## α-Al2O3 (R-3c), C on O's site next to F on O's site, charge 0, spin 1/2, about C1 symmetry, nucleus: O with 4 Al at 1.84 to 1.97 Å, 2.86 Å from the atom with the most spin
r2SCAN on HSE06 geometries results
remark: in a test radical the isotropic part was over 25% off the all-electron value
¹⁷O isotropic hyperfine coupling constant: -14.2 MHz
electron–nuclear dipolar coupling constant T for ¹⁷O (A∥ = A_iso + 2T): -3.61 MHz

## α-quartz silicon dioxide (P3_221, no. 154), Zr-K pair (Zr_Si–K_i), charge 0, spin 1/2, about C1 symmetry, nucleus: O with 1 Si at 1.58 Å and 1 Zr at 2.00 Å, 2.0 Å from the atom with the most spin
hybrid DFT (HSE06) results
remark: this charge is never the stable one
¹⁷O isotropic hyperfine coupling constant: -8.90 MHz
electron–nuclear dipolar coupling constant T for ¹⁷O (A∥ = A_iso + 2T): -1.82 MHz
oxygen-17 quadrupole coupling constant (QCC): -2.67 MHz
quadrupolar asymmetry parameter ηQ: 0.51
spin density integrated over the atom's Voronoi cell: 0.040 electrons
local s-channel spin population (PAW-sphere projection): 0.001 electrons

## HfSiO4 (I41/amd), F on O's site next to La on Hf's site, charge -1, spin 1/2, about Cs symmetry, nucleus: O with 1 Si at 1.65 Å and 2 Hf at 2.08 to 2.27 Å, 1.65 Å from the atom with the most spin, mean of 2 alike
DD-PBE0 on HSE06 geometries results
remark: this charge is never the stable one
¹⁷O isotropic hyperfine coupling constant: -57.7 MHz
electron–nuclear dipolar coupling constant T for ¹⁷O (A∥ = A_iso + 2T): -8.40 MHz
oxygen-17 quadrupole coupling constant (QCC): 3.14 MHz
spin density integrated over the atom's Voronoi cell: 0.060 electrons

## monoclinic hafnium dioxide (P2_1/c, no. 14), Tc-for-Hf substitution, charge +2, spin 1/2, about C1 symmetry, nucleus: O with 1 Tc at 1.86 Å and 2 Hf at 2.23 to 2.27 Å, 1.86 Å from the atom with the most spin
DD-PBE0 on HSE06 geometries results
¹⁷O isotropic hyperfine coupling constant: -3.57 MHz
electron–nuclear dipolar coupling constant T for ¹⁷O (A∥ = A_iso + 2T): -13.5 MHz
oxygen-17 quadrupole coupling constant (QCC): -5.03 MHz
spin density integrated over the atom's Voronoi cell: 0.061 electrons

## hexagonal lanthanum(III) oxide (P-3m1, no. 164), Co-for-La substitution, charge +2, spin 3, about Cs symmetry, nucleus: O with 5 La at 2.67 to 2.81 Å and 4 O at 2.96 to 2.98 Å, 3.35 Å from the atom with the most spin
PBEsol on HSE06 geometries results
remark: a lower, rearranged state exists; not a gapped ground state in this method
¹⁷O isotropic hyperfine coupling constant: -3.41 MHz
electron–nuclear dipolar coupling constant T for ¹⁷O (A∥ = A_iso + 2T): -14.0 MHz
oxygen-17 quadrupole coupling constant (QCC): -9.70 MHz
spin density integrated over the atom's Voronoi cell: 0.607 electrons

## monoclinic gallia, Pb-for-Ga substitution, charge 0, spin 1/2, on the Ga site with 6 O at a mean 2.00 Å, about Cs symmetry, nucleus: O with 3 Ga at 1.87 to 2.07 Å and 1 Pb at 2.28 Å, 2.28 Å from the atom with the most spin
r2SCAN on HSE06 geometries results
remark: this charge is never the stable one; in a test radical the isotropic part was over 25% off the all-electron value
¹⁷O isotropic hyperfine coupling constant: -57.3 MHz
electron–nuclear dipolar coupling constant T for ¹⁷O (A∥ = A_iso + 2T): -14.0 MHz

## monoclinic zirconium oxide (P2_1/c, no. 14), In-for-Zr substitution, charge +1, spin 1, about C1 symmetry, nucleus: O with 2 Zr at 2.08 to 2.13 Å and 1 O at 2.32 Å, 2.98 Å from the atom with the most spin
hybrid DFT (HSE06) results
remark: a lower, rearranged state exists
¹⁷O isotropic hyperfine coupling constant: -23.8 MHz
electron–nuclear dipolar coupling constant T for ¹⁷O (A∥ = A_iso + 2T): -50.0 MHz
oxygen-17 quadrupole coupling constant (QCC): -11.8 MHz
quadrupolar asymmetry parameter ηQ: 0.27
spin density integrated over the atom's Voronoi cell: 0.649 electrons
local s-channel spin population (PAW-sphere projection): 0.011 electrons

## cubic yttrium(III) oxide, Co-for-Y substitution, charge -2, spin 1, on the Y site with 6 O at a mean 2.28 Å, about C1 symmetry, nucleus: O with 3 Y at 2.16 to 2.23 Å, 2.86 Å from the atom with the most spin
hybrid DFT (HSE06) results
¹⁷O isotropic hyperfine coupling constant: -3.67 MHz
electron–nuclear dipolar coupling constant T for ¹⁷O (A∥ = A_iso + 2T): -1.58 MHz
oxygen-17 quadrupole coupling constant (QCC): -0.77 MHz
quadrupolar asymmetry parameter ηQ: 0.70
spin density integrated over the atom's Voronoi cell: 0.014 electrons
local s-channel spin population (PAW-sphere projection): 0.001 electrons

## wurtzite zinc(II) oxide (P6_3mc, no. 186), Ag-vacancy pair (Ag_Zn–V_Zn), charge 0, spin 1/2, about Cs symmetry, nucleus: O with 3 Zn at 2.01 Å, with the most spin
r2SCAN on HSE06 geometries results
remark: in a test radical the isotropic part was over 25% off the all-electron value
¹⁷O isotropic hyperfine coupling constant: -74.3 MHz
electron–nuclear dipolar coupling constant T for ¹⁷O (A∥ = A_iso + 2T): -88.8 MHz

## cassiterite (stannic oxide), Pd-for-Sn substitution, charge -1, spin 1/2, about C2h symmetry, nucleus: O with 1 Pd at 2.03 Å and 2 Sn at 2.05 Å, 2.03 Å from the atom with the most spin, mean of 2 alike
DD-PBE0 on HSE06 geometries results
¹⁷O isotropic hyperfine coupling constant: -21.8 MHz
electron–nuclear dipolar coupling constant T for ¹⁷O (A∥ = A_iso + 2T): -2.36 MHz
oxygen-17 quadrupole coupling constant (QCC): 8.13 MHz
spin density integrated over the atom's Voronoi cell: 0.011 electrons

## argutite (germanium oxide), As-As pair (As_Ge–As_Ge), charge +1, spin 1/2, about C2v symmetry, nucleus: O with 2 As at 1.81 to 2.01 Å and 1 Ge at 1.95 Å, 2.01 Å from the atom with the most spin, mean of 2 alike
PBEsol on HSE06 geometries results
remark: this charge is never the stable one
¹⁷O isotropic hyperfine coupling constant: -103 MHz
electron–nuclear dipolar coupling constant T for ¹⁷O (A∥ = A_iso + 2T): -11.4 MHz
oxygen-17 quadrupole coupling constant (QCC): 8.88 MHz
spin density integrated over the atom's Voronoi cell: 0.077 electrons

## ordered Hf0.5Zr0.5O2 (Pc, no. 7), Al-H pair (Al_Zr–H_i), polar orthorhombic phase, Hf and Zr in alternate (001) planes, charge -1, spin 1/2, about C1 symmetry, nucleus: O with 1 H at 0.98 Å, 1 Al at 1.94 Å, 1 Zr at 2.39 Å and 1 Hf at 2.40 Å, 2.39 Å from the atom with the most spin
hybrid DFT (HSE06) results
remark: this charge is never the stable one
¹⁷O isotropic hyperfine coupling constant: -22.8 MHz
electron–nuclear dipolar coupling constant T for ¹⁷O (A∥ = A_iso + 2T): -0.71 MHz
oxygen-17 quadrupole coupling constant (QCC): -5.01 MHz
quadrupolar asymmetry parameter ηQ: 0.79
spin density integrated over the atom's Voronoi cell: 0.043 electrons
local s-channel spin population (PAW-sphere projection): 0.002 electrons

## rutile TiO2 (P42/mnm), Hg on Ti's site, charge -1, spin 1/2, about Ci symmetry, nucleus: O with 2 Ti at 1.93 to 1.94 Å and 1 Hg at 2.13 Å, 2.13 Å from the atom with the most spin, mean of 2 alike
hybrid DFT (HSE06) results
remark: this charge is never the stable one
¹⁷O isotropic hyperfine coupling constant: -43.6 MHz
electron–nuclear dipolar coupling constant T for ¹⁷O (A∥ = A_iso + 2T): -36.6 MHz
oxygen-17 quadrupole coupling constant (QCC): -6.65 MHz
quadrupolar asymmetry parameter ηQ: 0.58
spin density integrated over the atom's Voronoi cell: 0.223 electrons
local s-channel spin population (PAW-sphere projection): 0.007 electrons

## periclase (magnesia), Na-Ti pair (Na_Mg–Ti_Mg), charge -1, spin 1, about C2v symmetry, nucleus: O with 5 Mg at 2.03 to 2.10 Å and 1 Ti at 2.20 Å, 2.2 Å from the atom with the most spin, mean of 2 alike
DD-PBE0 on HSE06 geometries results
¹⁷O isotropic hyperfine coupling constant: 1.00 MHz
electron–nuclear dipolar coupling constant T for ¹⁷O (A∥ = A_iso + 2T): 1.64 MHz
oxygen-17 quadrupole coupling constant (QCC): -0.20 MHz
spin density integrated over the atom's Voronoi cell: 0.055 electrons

## tetragonal strontium titanium oxide (I4/mcm, no. 140), Re-for-Ti substitution, charge 0, spin 3/2, about C4h symmetry, nucleus: O with 1 Ti at 1.93 Å, 1 Re at 1.99 Å and 4 Sr at 2.78 to 2.80 Å, 1.99 Å from the atom with the most spin, mean of 6 alike
DD-PBE0 on HSE06 geometries results
remark: some of the distortion may be the host's own
¹⁷O isotropic hyperfine coupling constant: 0.82 MHz
electron–nuclear dipolar coupling constant T for ¹⁷O (A∥ = A_iso + 2T): 1.99 MHz
oxygen-17 quadrupole coupling constant (QCC): -2.60 MHz
spin density integrated over the atom's Voronoi cell: 0.098 electrons

## C (Fd-3m), O on C's site next to O on C's site, charge -1, spin 1/2, about Cs symmetry, nucleus: O with 2 C at 1.38 Å, part of the defect, 2.04 Å from the atom with the most spin
DD-PBE0 on HSE06 geometries results
¹⁷O isotropic hyperfine coupling constant: -150 MHz
electron–nuclear dipolar coupling constant T for ¹⁷O (A∥ = A_iso + 2T): -16.1 MHz
oxygen-17 quadrupole coupling constant (QCC): -12.9 MHz
spin density integrated over the atom's Voronoi cell: 0.098 electrons

## zircon-type ZrSiO4, Al-Y pair (Al_Si–Y_Zr), charge -1, spin 1/2, about Cs symmetry, nucleus: O with 1 Si at 1.63 Å and 2 Zr at 2.13 to 2.31 Å, 2.74 Å from the atom with the most spin, mean of 2 alike
PBEsol on HSE06 geometries results
¹⁷O isotropic hyperfine coupling constant: -3.72 MHz
electron–nuclear dipolar coupling constant T for ¹⁷O (A∥ = A_iso + 2T): -7.69 MHz
oxygen-17 quadrupole coupling constant (QCC): 2.37 MHz
spin density integrated over the atom's Voronoi cell: 0.047 electrons